According to rev-vdW-DF2, the reaction Ru(Me-amd)2(CO)2* → Ru(Me-amd)(CO)2* + Me-amd* on Ru(0001) precovered with 13.2 Al per nm² (1.59 nm² cell, Me-amd: N,N'-dimethylacetamidinate) (remark: the surface itself rearranges; the search may have missed a lower arrangement of the layer; DFT didn't follow the whole path) has a stretched Ru-N bond length in the TS geometry (bond breaking) of 2.82 Å, a ν‡ (magnitude of the imaginary frequency, fixed slab) of 44 cm-1 and a Q_ads^TS (Bader, net) of -2.55 e.